- surface reaction AlCl3* + ScCl3* ⟶ AlCl4* + ScCl2* on the Al/Sc-terminated Al3Sc(111) slab: harmonic transition-state theory on r2SCAN+rVV10//rev-vdW-DF2 (remark: the same calculation in rev-vdW-DF2 missed its lab check on barriers; only an estimate, as no saddle converged; further bonds break past the saddle) common logarithm of the rate constant of the forward reaction in s⁻¹ per site, at 200 °C and unit coverages -1.4, common logarithm of the rate constant of the forward reaction in s⁻¹ per site, at 300 °C and unit coverages 1.2, common logarithm of the rate constant of the forward reaction in s⁻¹ per site, at 400 °C and unit coverages 3.0
- wurtzite AlN with 4.17% Si on the cation sublattice and 4.17% C on the anion sublattice, stress-free, one quasi-random Al46Si2C2N46 cell: r2SCAN+rVV10 crystallographic density 3.277 g cm⁻³, effective polar phonon frequency perpendicular to the c axis 681 cm⁻¹, effective frequency of polar phonons polarised along c 622 cm⁻¹
- gas-phase electron-impact dissociative ionization e + CH2=NH → H⁺ + H2CN + 2e, parent molecule: methanimine: B2GP-PLYP-D3(BJ)//ωB97X-D3(BJ) (remark: this method's mean absolute error is over its lab check's limit) thermochemical onset at 0 K 17.23 eV
- tetragonal TiAl3 [I4/mmm], vacancy-mediated migration of lithium, on Al's site, paired with a vacancy of Al: RPBE on r2SCAN geometries (remark: not checked against measurements; an upper bound; activation energies built on it missed their lab check) migration barrier within the (001) plane 1.19 eV, upper bound on the migration barrier for three-dimensional diffusion 1.47 eV, E_saddle,max (solute hops) − E_min (solute–vacancy pair) 0.88 eV
- Cl-terminated Si(001)-(2×1), neutral As atom on Si's site, 2.36 nm² cell: r2SCAN+rVV10 (remark: this method missed its lab check) sixth-layer segregation energy, referenced to the ninth layer, negative if favourable 0.01 eV, segregation energy from the ninth atomic layer to the top atomic layer, with that site's Cl gone to the gas as ½ Cl2 (negative if favourable) 0.85 eV
- initially bare anatase TiO2(101), after replacing 1.7 O per nm² by S, reaction O(surface) + 1/2 S2(g) → S(surface) + 1/2 O2(g), 1.16 nm² cell: rev-vdW-DF2//r2SCAN+rVV10 (remark: not checked against measurements) mean ΔE_rxn from zero up to this coverage 1.88 eV
- Nb on Ta's site in amorphous Ta2N, mean over sites: RPBE on r2SCAN geometries (remark: not checked against measurements; a learned potential made the glass; sites were chosen for an easy hop of the host's atom) energy gained on bringing a Ta vacancy from far away to a neighbouring site 0.06 eV, jump barrier into an adjacent tantalum vacancy 0.59 eV, activation energy of the vacancy hop relative to that of Ta itself (difference in barriers minus vacancy binding) -0.14 eV
- zinc-blende GaAs, C(i), charge +1, spin 1/2, about C2v symmetry, nucleus: Ga with 1 C at 1.90 Å and 2 As at 2.36 Å, 1.9 Å from the atom with the most spin: HSE06 (remark: the isotropic part lacks core polarization) ⁶⁹Ga principal hyperfine coupling constant (smallest in magnitude) -120 MHz, ⁶⁹Ga A-tensor eigenvalue of intermediate magnitude -121 MHz, largest-magnitude principal value of the ⁶⁹Ga hyperfine tensor -125 MHz
- amorphous InGaZnO4 with 6.9 OH per nm², reaction MoO2Cl2 → MoO2Cl* + Cl* at a full inhibitor layer of aniline (bound by aniline + OH* → C6H6N* + H2O; 4.3 per nm²), 1.16 nm² cell: r2SCAN+rVV10 (remark: an unconfirmed saddle; one patch of a glass that a learned potential made; the slab has a lower form) Bader net atomic charge of the reacting O at the saddle point -1.25 e, Bader net atomic charge of the reacting Zn at the saddle point 1.28 e, Bader net atomic charge of the reacting Mo at the saddle point 2.58 e, Bader net atomic charge of the reacting Cl at the saddle point -0.64 e
- 6-atom Ir nanocluster on the (101) face of α-cristobalite SiO2 carrying 2.4 Me3SiO groups/nm² and 2.4 OH groups/nm², lowest flat-lying form: r2SCAN+rVV10 (remark: may include a change of the surface itself; an atom lies within the surface; the program warned about an electronic state; the flat form isn't level) d_min(Ir-Ir) in the cluster 2.33 Å, shortest adsorbate–H(surface) distance 1.94 Å, net Bader charge of the cluster -0.04 e, cluster-projected net spin moment, Hirshfeld scheme 0.0 Bohr magnetons, adhesion energy relative to the free cluster frozen in its supported geometry (positive = bound) 2.68 eV
- Se_Sn in free-standing puckered monolayer SnSe: r2SCAN+rVV10 (remark: a shallow level, mostly set by the cell's size; depends on the cell's size; the same atoms are lower as another defect; one charge is never the lowest in HSE06 (negative U); an unsure charge correction; such values missed their lab check) charge-state transition level (2-/1-) referenced to the VBM 0.54 eV, charge-state transition level (2-/1-) under the CBM 0.85 eV, ε(-1/-2) vs. vacuum -4.12 eV
- cerium-doped Hf0.5Zr0.5O2, antipolar orthorhombic phase (Pbca), dopant concentration 6.25% of cation sites, clamped to the polar phase's (111) plane at -3% biaxial strain, in its own lowest orientation, one quasi-random Hf15Zr15Ce2O64 cell: PBEsol (remark: not checked against measurements) energy above the polar Pca2_1 film -11.1 meV per formula unit
- the gas-phase dissociative electron attachment e⁻ + CClI2 → CI2 + Cl⁻: r2SCAN-D4//ωB97X-D3(BJ) (remark: not checked against measurements) thermochemical onset at 0 K -0.37 eV
- wurtzite GaN [P63mc], vacancy on N's site, charge +3, no free-carrier scattering, 1e20 defects/cm³, averaged over directions: PBEsol (partly with r2SCAN force constants) + T-matrix and Boltzmann transport (remark: the same calculation in r2SCAN missed its lab check on dopants that give free carriers; the defect's scattering is probably a little low; a lower structure may have been missed; this charge state may not be the stable one) lattice thermal conductivity (LTC) at T = 200 K 126 W m⁻¹ K⁻¹, lattice thermal conductivity (LTC) at T = 400 K 72.5 W m⁻¹ K⁻¹, lattice thermal conductivity (LTC) at T = 600 K 53.3 W m⁻¹ K⁻¹
- aluminum (110) surface, bare before adsorption, with 6.7 × 10¹⁴ I atoms/cm² adsorbed, 0.90 nm² cell: RPBE//r2SCAN+rVV10 (remark: r2SCAN+rVV10 missed its lab check on level shifts) work function 4.62 eV, change in surface work function compared with the surface before modification 0.59 eV
- cubic CoSi2 [Fm-3m], unsupported (110) film with a thickness of 0.75 nm, made, 4 atomic layers, with 5 O atoms/nm² adsorbed in an ordered layer on the top face, 300 K, current along [001]: PBEsol on rescaled r2SCAN geometries (remark: not checked against measurements) Sharvin conductance per unit width with EF shifted by -0.2 eV 6.85 G₀/nm, Sharvin conductance per unit width with EF shifted by -0.1 eV 6.12 G₀/nm, Sharvin conductance per unit width with EF shifted by +0.1 eV 4.73 G₀/nm, Sharvin conductance per unit width with EF shifted by +0.2 eV 4.65 G₀/nm
- SiHCH2CHCH2(a) → CH2CHCH2(a) + SiH(a) at the Si-terminated NiSi2(111) surface: harmonic transition-state theory on RPBE//rev-vdW-DF2 (remark: no saddle, as the path falls straight to the products) log10(k1/s⁻¹), forward step, T = 200 °C 8.8, log10(k1/s⁻¹), forward step, T = 300 °C 9.8, log10(k1/s⁻¹), forward step, T = 400 °C 10.4, log10 of the reverse rate coefficient in s⁻¹ per surface site at 300 °C, for unit coverages of the reacting species 12.4
- polar orthorhombic (Pca21) Hf0.5Zr0.5O2 with Ca on 6.25% of the cation sites and compensating vacancies on 3.12% of the O sites, stress-free, one quasi-random Hf15Zr15Ca2O62 cell, uniform polarization reversal through the tetragonal structure: r2SCAN (remark: not checked against measurements; the tetragonal structure is distorted) ferroelectric switching barrier 46.5 meV per formula unit, energy of the switched state relative to the initial state, with the dopant sites unchanged 38.5 meV per formula unit, spontaneous polarization Ps (half the switched charge along c) 42.2 μC/cm2
- a-SiN:H with 20 at.% H (Si44N62H26 model), one CH4 molecule, at one cell's bottleneck, in a ring of 9 Si and 9 N atoms, centred 1.23 Å from the nearest atom of the undisturbed glass, closest contact H to H 1.59 Å, at the transition state: r2SCAN+rVV10 (remark: the glass is a bond-switching model) harmonic wavenumber ν̃ of the 13th highest guest mode in a rigid glass matrix 360 cm⁻¹, harmonic wavenumber ν̃ of the 14th highest guest mode in a rigid glass matrix 280 cm⁻¹
- Ta [Im-3m], free-standing 3.04 nm thick (110) film, 13 atomic layers, 300 K, current along [001]: PBEsol on rescaled r2SCAN geometries (remark: not checked against measurements; a lower magnetic state may have been missed) conductance per unit width in the ballistic limit 66.2 G₀/nm, area-specific ballistic conductance G_bal/A 1.70 ×10¹⁵ S/m², ballistic conductance per unit area normalised by its bulk value 0.919, (σ/τ)/(σ/τ)_bulk at equal constant τ 0.849
- amorphous In-Zn oxide (In:Zn = 1:2), Zn atom (bonded to 4 O; 3.90 Å from the defect) at an O vacancy (charge +2; the missing O was bonded to 1 In and 3 Zn; nearest metals Zn at 2.0 Å, Zn at 2.2 Å, In at 2.4 Å, Zn at 2.7 Å and Zn at 3.3 Å): LAK on r2SCAN geometries (remark: such values missed their lab check; a learned potential made the glass; includes a lasting rearrangement of the glass) ⁶⁷Zn quadrupolar coupling constant C_Q -28.0 MHz
- conversion of [Ge(OH)4] to [Ge(C4H4O6)(OH)2(H2O)] in water with uptake of C4H6O6 and release of H2O, ligand, in any protonation state: L-tartrate: PBE0-D3(BJ)/SMD//B3LYP-D4 with no outer waters (remark: not checked against measurements, and ωB97M-V/SMD's mean absolute error on binding constants is 8.1 log units) log Keq at 25 °C -0.7
- cleavage of the Ge–Ge bond in the Ge cluster model GeH2(GeH3)-GeH3 by aqueous H2F3⁻, 3 further explicit waters, etchant at 1 mol/L, direct path with no adduct: PBE0-D3(BJ)/SMD//B3LYP-D4 (remark: this method missed its lab check; ωB97M-V's barriers for Ge and SiGe are far above those from measured etch rates) ΔG‡ at 25 °C (maximum rise in G from the reactants or any prior minimum) 155.6 kJ mol⁻¹, log10 of the pseudo-first-order Eyring rate constant per bond in s⁻¹ at 25 °C and 1 mol/L etchant -14.5
- Ta_5 on 2D hexagonal BN (monolayer), unreacted with the surface: rev-vdW-DF2 (remark: the same calculation in r2SCAN+rVV10 missed its lab check) energy of the heaped or upright form less the flat-lying form -1.12 eV
- clean Mo(110) surface, Al atom (in CH3Al; bonded to C, and to 4 Mo of the surface) of the adsorbed product of the step AlMe2* → AlMe* + Me* (earlier: AlMe3 monomer dissociates at its bond to Me), coverage 0.89 per nm²: RPBE ΔSCF on r2SCAN+rVV10 geometries (remark: not checked against measurements; the product may have lower forms) core-level Al 2p3/2 binding-energy shift (relative to Al bonded to 3 C in gaseous AlMe3, after adding the adsorbate-free surface's work function) -2.82 eV
- monolayer MoS2, after replacing 1.4 S per nm² by F, reaction S(surface) + HF(g) + 1/2 H2(g) → F(surface) + H2S(g), 1.40 nm² cell: RPBE//r2SCAN+rVV10 (remark: not checked against measurements) mean ΔE_rxn from zero up to this coverage 1.94 eV
- HfCl4 adsorbed on Co(0001) bearing a monolayer H overlayer in fcc hollows, coverage 1.19 per nm², intact: r2SCAN+rVV10 distortion energy of the surface on adsorption 0.00 eV, E_def(adsorbate) 0.00 eV, interaction energy of the deformed adsorbate and surface -0.47 eV, non-local van der Waals contribution to the adsorption energy -0.38 eV, ΔE_ZPE on adsorption 0.01 eV, highest harmonic vibrational frequency of the adsorbate 399 cm⁻¹
- thermal ALD cycle IrCl(CO)3/purge/O2/purge/CH3OH/purge for Ir growth on Ir(111), doses: 10 Pa for 2 s then 100 Pa for 10 s then 100 Pa for 10 s, with 5 s purges: a mean-field microkinetic model on rev-vdW-DF2 (worse than guessing on published processes) (remark: this model missed its lab check; the model has no sink for the precursor's carbon, so any that stays limits growth; the film may be impure; by-products leave only because the model's crowding weakens their binding; near this end, growth may be false, as it's under a layer whose volatility is assumed) ALD window lower temperature limit, 50–400 °C scan 175 °C
- Σ75 (7-51)[11-2] symmetric tilt grain boundary in fcc Rh: r2SCAN + Landauer transport (remark: this method missed its lab check) specific resistance 0.292 fΩ m², average reflection probability R 40.5 %, specific Landauer conductance (per unit area) 1.387 ×10¹⁵ S/m²
- amorphous indium-zinc oxide (1:1 In:Zn), Zn atom (neighbours O at 1.95, 1.99 and 2.05 Å; H at 1.64 Å; nearest metal In at 2.87 Å; 1.64 Å from the defect) at interstitial H (charge -1; as H on metal; nearest metals Zn at 1.6 Å, In at 2.1 Å, In at 2.3 Å, Zn at 2.6 Å and Zn at 3.1 Å): LAK ΔSCF on r2SCAN geometries (remark: not checked against measurements; a learned potential made the glass; usually not the lowest form at this charge; includes a lasting rearrangement of the glass; without the cell's charged background, about 0.2 eV higher per unit of positive charge) Zn 2p binding energy relative to the average for zinc in the defect-free film 0.40 eV
- the reaction SiHN(C(CH3)(NCH3))(CH3)* → SiN(C(CH3)(NCH3))(CH3)* + H* on Co/Si-terminated CoSi(100): optB88-vdW//rev-vdW-DF2 (remark: the same calculation in rev-vdW-DF2 missed its lab check) barrier height from the adsorbed reactant to the transition state 0.29 eV
- baddeleyite-type HfO2, titanium diffusing interstitially, path: the lowest for long-range travel along one line, charge +4: PBEsol (remark: not checked against measurements) migration energy barrier 2.38 eV